DFT results

According to r2SCAN+rVV10, Pnnm NiSb2 (101) on top of Fd-3m Ge (100) has a shortest nearest-neighbour distance across the interface of 2.44 angstrom and an interface dipole (ID) of 0.227 eV.
According to r2SCAN+rVV10, P6_3/mmc TaS2 (0001) on top of Immm Sr2PdO3 (101) has a shortest nearest-neighbour distance across the interface of 2.87 angstrom and an interface dipole (ID) of 3.84 eV.
According to r2SCAN+rVV10, P4/mbm YB4 (100) on top of R3m Sb2TeSe2 (0001) has a shortest nearest-neighbour distance across the interface of 2.24 angstrom and an interface dipole (ID) of -1.09 eV.
According to r2SCAN+rVV10, I4/mcm Fe2B (001) on top of P4_12_12 SiO2 (001) has a shortest nearest-neighbour distance across the interface of 1.40 angstrom and an interface dipole (ID) of -0.419 eV.
At the r2SCAN+rVV10 level, Fm-3m Pt (110) on top of Pm-3m TlBr (110) shows a shortest nearest-neighbour distance across the interface of 2.48 angstrom and an interface dipole (ID) of 0.664 eV.
According to r2SCAN+rVV10, Pnma Ni2Si (100) on top of P6_1 In2Se3 (10-10) has a shortest nearest-neighbour distance across the interface of 2.29 angstrom and an interface dipole (ID) of -0.518 eV.
According to r2SCAN+rVV10, C2/m CuAl (001) on top of P-4m2 HgCdTe2 (001) [zincblende (100)] has a shortest nearest-neighbour distance across the interface of 2.53 angstrom and an interface dipole (ID) of 0.0163 eV.
According to r2SCAN+rVV10, P4_2/mnm CoGa3 (100) on top of P6_222 CrSi2 (10-10) has a shortest nearest-neighbour distance across the interface of 2.24 angstrom.